{"compound": "cubic Cd₃GaN", "space_group": "Pm3̄m, no. 221", "method": "DFT-PBEsol", "crystallographic density Dx [g/cm³]": 7.369, "mean nearest-neighbour distance [Å]": 2.469, "lattice parameter a [Å]": 4.561, "average distance from the Cd site to its 2 nearest neighbors [Å]": 2.280}
{"compound": "hexagonal Mg₄PCl₅", "space_group": "P6̄2m, no. 189", "method": "DFT-r2SCAN", "wavenumber of the lowest-lying optical phonon at the Brillouin zone centre (negative if imaginary) [cm-1]": 73.64}
{"compound": "orthorhombic lithium metagermanate", "space_group": "Cmc2₁, no. 36", "system": "(001)-plane biaxial strain: -1.6%", "method": "rigid-ion Morse (force field)", "strain energy Es [meV atom⁻¹]": 2.170, "mean in-plane normal stress in the tension-positive convention [GPa]": -2.076}
{"compound": "Ta4CN3", "space_group": "Pm-3m", "method": "SevenNet-l3i5 (machine-learned potential)", "ΔHf [eV/atom]": -0.84}